DFT results

- wurtzite aluminum nitride, N antisite on the Al site (N_Al), net spin 0 μB at charge 0 and 1 μB at charge -1, in a metastable form at charge 0: DD-r2SCAN mass-weighted displacement ΔQ between the charge states (0/-1) 2.07 amu^½ Å, largest displacement of an atom between the charge states (0/-1) 0.30 Å
- monoclinic hafnium oxide, Tc substituting for Hf, spin magnetic moments of 1 and 2 μB in charge states +2 and +1, respectively: DFT-HSE06 mass-weighted displacement ΔQ between the charge states (+2/+1) 2.26 amu^½ Å, largest displacement of an atom between the charge states (+2/+1) 0.11 Å
- 4H-silicon carbide in P63mc, W interstitial (W_i), net spin 0 μB at charge +2 and 1 μB at charge +1: DFT-r2SCAN mass-weighted displacement ΔQ between the charge states (+2/+1) 2.68 amu^½ Å, largest displacement of an atom between the charge states (+2/+1) 0.32 Å
- diamond cubic Si in Fd-3m, N on Si's site next to a vacancy of Si, net spin 1 μB at charge 0 and 0 μB at charge -1: DFT-r2SCAN (remark: the spin is unsure) mass-weighted displacement ΔQ between the charge states (0/-1) 3.91 amu^½ Å, largest displacement of an atom between the charge states (0/-1) 0.39 Å
- quartz (silicon dioxide) in P3221, P replacing O (P_O), net spin 1 μB at charge +2 and 2 μB at charge +1, in a metastable form at charge +2: DFT-HSE06 (remark: it has rearranged away from the named sites; the spin is unsure) mass-weighted displacement ΔQ between the charge states (+2/+1) 8.09 amu^½ Å, largest displacement of an atom between the charge states (+2/+1) 0.65 Å
- HZO (HfZrO4) in Pc, H interstitial (H_i), net spin 0 μB at charge +1 and 1 μB at charge 0: DFT-HSE06 (remark: one charge is never the lowest (negative U)) mass-weighted displacement ΔQ between the charge states (+1/0) 2.00 amu^½ Å, largest displacement of an atom between the charge states (+1/0) 0.40 Å
- zinc-blende GeSi, B interstitial (B_i), an ordered alloy, net spin 0 μB at charge +1 and 1 μB at charge 0, in a metastable form at charge +1: DFT-r2SCAN (remark: one charge is never the lowest (negative U)) mass-weighted displacement ΔQ between the charge states (+1/0) 3.15 amu^½ Å, largest displacement of an atom between the charge states (+1/0) 0.35 Å
- β-silicon nitride, N vacancy (V_N), on the N site with 3 Si neighbours at a mean 1.74 Å, net spin 1 μB at charge 0 and 0 μB at charge -1, in a metastable form at charge 0: HISS mass-weighted displacement ΔQ between the charge states (0/-1) 1.67 amu^½ Å, largest displacement of an atom between the charge states (0/-1) 0.24 Å
- near-interface V_O in a SiO2/Si3N4 stack, 5.1 Å into the amorphous SiO2 from interface 1, at a site bonded to 2 Si: DFT-HSE06 (remark: one site in one model; includes a wider rearrangement of the stack; not converged with the cell's size; this method missed its lab check; includes rebonding) mass-weighted displacement ΔQ between the charge states (+2/0) 19.8 amu^½ Å
- α-aluminum oxide, Ru replacing Al (Ru_Al), net spin 0 μB at charge -1 and 1 μB at charge -2: DFT-r2SCAN (remark: one charge is never the lowest (negative U)) mass-weighted displacement ΔQ between the charge states (-1/-2) 1.73 amu^½ Å, largest displacement of an atom between the charge states (-1/-2) 0.24 Å
- monoclinic zirconium dioxide in P21/c, Si replacing Zr (Si_Zr), net spin 0 μB at charge 0 and 1 μB at charge -1, in a metastable form at charge -1: DD-r2SCAN mass-weighted displacement ΔQ between the charge states (0/-1) 1.91 amu^½ Å, largest displacement of an atom between the charge states (0/-1) 0.23 Å
- β-gallium(III) oxide in C2/m, C replacing O (C_O), on the O site with 3 Ga neighbours at a mean 1.87 Å, net spin 0 μB at charge +2 and 1 μB at charge +1, in a metastable form at charge +2: DFT-r2SCAN (remark: one charge is never the lowest (negative U)) mass-weighted displacement ΔQ between the charge states (+2/+1) 3.25 amu^½ Å, largest displacement of an atom between the charge states (+2/+1) 0.24 Å
- diamond-cubic germanium in Fd-3m, substitutional N impurity (N_Ge), net spin 0 μB at charge +1 and 1 μB at charge 0: DFT-r2SCAN mass-weighted displacement ΔQ between the charge states (+1/0) 0.76 amu^½ Å, largest displacement of an atom between the charge states (+1/0) 0.02 Å
- IGZO (InGaZnO4) in P2/m, H interstitial adjacent to Sn replacing Ga (H_i–Sn_Ga), with its cations ordered, net spin 1 μB at charge +1 and 0 μB at charge 0, in a metastable form at charge 0: HISS (remark: one charge is never the lowest (negative U); the pair isn't bound at some charges) mass-weighted displacement ΔQ between the charge states (+1/0) 5.48 amu^½ Å, largest displacement of an atom between the charge states (+1/0) 0.93 Å
- dangling bond on an N atom bonded to two Si, near Si3N4/polar-GaN interfaces, 3.3 Å into the amorphous Si3N4 from interface 1, the Ga face, (0001), of GaN against Si3N4: DFT-HSE06 (remark: one site in one model; one charge is only metastable; the glass itself may hold the carrier; this method missed its lab check; includes rebonding) mass-weighted displacement ΔQ between the charge states (+1/0) 5.3 amu^½ Å
- an O vacancy near the interface of Hf0.5Zr0.5O2/SiO2 on Si(001), 1.8 Å into the amorphous Hf0.5Zr0.5O2 from interface 3, the second interface of SiO2 with Hf0.5Zr0.5O2, at a site bonded to 1 Hf + 1 Si: DFT-HSE06 (remark: one site in one model; a metastable level; not converged with the cell's size; a lower structure may be missing; this method missed its lab check; includes rebonding) mass-weighted displacement ΔQ between the charge states (+2/+1) 10.5 amu^½ Å